crystal	symmetry	system	method	remark	formation energy [eV per atom]	observed
CsLuS2	R-3m	-	PET-OMAD-S (machine-learned potential)	-	-1.72	-
SrAlGe	P-6m2	-	PBEsol	-	-0.50	-
hexagonal BiVC2	P63mc	-	PET-OMat-S+D3(BJ) (machine-learned potential)	-	0.96	-
rhombohedral Hf3ZrNi7Ge6	R-3m	-	PBEsol	doubtful: it includes the strain energy of another functional's geometry	-0.65	-
monoclinic ordered Sc0.5Al0.5N	Cm	-	optB86b-vdW	doubtful: it includes the strain energy of another functional's geometry	-1.72	-
monoclinic ScInGa3AlN6	Cm	-	MACE-MPA-0 (machine-learned potential)	-	-0.70	-
TiSn2S3Se3	-	freestanding sheet	r²SCAN	-	-0.70	-
θ-TaN	P-6m2	-	WC	doubtful: it includes the strain energy of another functional's geometry	-1.56	TaN (phase not stated): formation enthalpy -58.2 kcal/mol (298 K)
Ce2PAs	R-3m	-	PBEsol	-	-1.40	-
rhombohedral Li3AgPCl	R3m	-	WC	doubtful: it includes the strain energy of another functional's geometry	-0.70	-
monoclinic ordered In0.375Ga0.375Al0.25Sb	Cm	-	WC	doubtful: it includes the strain energy of another functional's geometry	-0.10	-
monoclinic Cu2Al3	C2/m	-	r²SCAN	doubtful: it includes the strain energy of another functional's geometry	-0.12	-
PbHgS2	R3m	-	LDA	doubtful: it includes the strain energy of another functional's geometry	-0.31	-
tetragonal CdP2	I4122	-	PET-OMat-S+D3(BJ) (machine-learned potential)	-	-0.07	-
PdNiBi2	P-3m1	-	PBE	-	-0.15	-
monoclinic Hf2TiSnS8	Pm	freestanding sheet, 1-layer slab	PBE+D3(BJ)	-	-1.22	-
YScP2O8	I-4m2	-	PBEsol	-	-3.08	-
cubic FeGe2TaO6	Fm-3m	-	RPBE	doubtful: it includes the strain energy of another functional's geometry	-1.21	-
WMo2VS3O5	Cm	-	r²SCAN	doubtful: it includes the strain energy of another functional's geometry	-1.62	-
orthorhombic RbAlO2	Pna21	-	PBE	-	-2.54	-
rhombohedral InSbSTe2	R3m	freestanding sheet, 1-layer slab	r2SCAN+D3(BJ)	-	-0.27	-
Al2GaBAs4	P-42m	-	PET-MAD-S 1.6 (machine-learned potential)	-	-0.31	-
rhombohedral Li4NI	R-3m	-	PET-OMat-S (machine-learned potential)	-	-0.69	-
orthorhombic ZrSi2	Cmcm	-	r²SCAN	doubtful: it includes the strain energy of another functional's geometry	-0.66	formation enthalpy -159.4 kJ/mol (orthorhombic, 298 K)
tetragonal ordered Hf0.5Zr0.5N	P4/mmm	-	SevenNet-0 (machine-learned potential)	-	-1.75	-
TiVSi4	Amm2	-	LDA	-	-0.52	-
rhombohedral ordered Na0.5Li0.5NbO3	R3	-	PW91	-	-2.71	-
monoclinic ordered Sn0.5Si0.5O2	C2	-	revPBE	-	-1.93	-
tetragonal CaB2C2	I4/mcm	-	optB88-vdW	-	-0.49	-
triclinic ordered Si0.5Ge0.5CO4	P1	-	PBE	-	-1.43	-
NiGaS2BrCl	-	freestanding sheet	PET-OMat-S (machine-learned potential)	-	-0.58	-
orthorhombic PdSeS	Pca21	-	PBE	doubtful: it includes the strain energy of another functional's geometry	-0.24	-